Computed values

CaPt7Bi2P2 (space group I4/mmm) by r2SCAN+SOC -> density of states within about 0.4 eV of the Fermi level 0.357 states/eV per atom
CdI2-type titanium ditelluride, substitutional selenium impurity at the tellurium site, 1/18 substitution by BEEF-vdW -> density of states within about 0.4 eV of the Fermi level 0.541 states/eV per atom
trigonal SrMgAl<sub>2</sub>Si<sub>2</sub> (space group P-3m1, trigonal) by WC -> density of states within about 0.4 eV of the Fermi level 0.302 states/eV per atom
cubic V<sub>6</sub>GaNi (space group Pm-3, cubic) by GGA-PBEsol -> density of states within about 0.4 eV of the Fermi level 1.337 states/eV per atom, spin polarisation near the Fermi level 3.84 %, largest spin moment on one atom 0.159 μB
orthorhombic GdCoPb<sub>3</sub> (space group Fmm2, orthorhombic) by GGA-PBEsol -> density of states within about 0.4 eV of the Fermi level 1.631 states/eV per atom, spin polarisation near the Fermi level -65.10 %, largest spin moment on one atom 6.915 μB
tetragonal Ti<sub>2</sub>RuZn (space group P4/mmm, tetragonal), substitutional aluminum impurity at the zinc site, 1/8 substitution by LDA -> density of states within about 0.4 eV of the Fermi level 0.621 states/eV per atom
tetragonal ThFe<sub>2</sub>Ge<sub>2</sub> (space group I4/mmm, tetragonal) by SG4 -> density of states within about 0.4 eV of the Fermi level 0.800 states/eV per atom
orthorhombic Sr<sub>2</sub>Ag<sub>4</sub>GaSn<sub>3</sub> (space group C222, orthorhombic), substitutional sodium impurity at the strontium site, 1/6 substitution by r2SCAN+SOC -> density of states within about 0.4 eV of the Fermi level 0.457 states/eV per atom
tetragonal Rb<sub>2</sub>NaNbOF<sub>5</sub> (space group I4mm, tetragonal) by r²SCAN (remark: doubtful: the average over energy may be far from the value at the Fermi level itself, and can even change the other way) -> density of states within about 0.4 eV of the Fermi level 0.281 states/eV per atom
triclinic Y<sub>3</sub>Pt<sub>8</sub>Cu (space group P1, triclinic), neutral oxygen interstitial, periodic cell with 36 atoms by HSE03 -> density of states within about 0.4 eV of the Fermi level 0.438 states/eV per atom
tetragonal Nb<sub>3</sub>Au<sub>2</sub> (space group I4/mmm, tetragonal), substitutional lead impurity at the gold site, 1/10 substitution by AM05 -> density of states within about 0.4 eV of the Fermi level 0.596 states/eV per atom
hexagonal Sc<sub>2</sub>SbBi (space group P6<sub>3</sub>/mmc, hexagonal) by WC+SOC -> density of states within about 0.4 eV of the Fermi level 0.328 states/eV per atom
tetragonal FeIr<sub>4</sub>Al<sub>3</sub> (space group P4/mmm, tetragonal) by rVV10 -> density of states within about 0.4 eV of the Fermi level 0.654 states/eV per atom, spin polarisation near the Fermi level -62.66 %, largest spin moment on one atom 3.100 μB
orthorhombic LaYCoIn (space group Cmc2<sub>1</sub>, orthorhombic) by r²SCAN -> density of states within about 0.4 eV of the Fermi level 0.651 states/eV per atom, energy of mixing from La2CoIn and Y2CoIn in the Cmcm structure -3.717 meV/atom
tetragonal ordered Sr<sub>0.5</sub>Ca<sub>0.5</sub>Mg<sub>3</sub> (space group P4/mmm, tetragonal) by MS1 -> density of states within about 0.4 eV of the Fermi level 0.539 states/eV per atom
cubic neptunium monosulfide (NpS) (space group Fm-3m, cubic), neutral sulfur vacancy, periodic cell with 32 atoms by PBEsol+D3(BJ)-ATM -> density of states within about 0.4 eV of the Fermi level 2.858 states/eV per atom, spin polarisation near the Fermi level 75.99 %, net spin moment of the cell 61.81 μB, largest spin moment on one atom 3.334 μB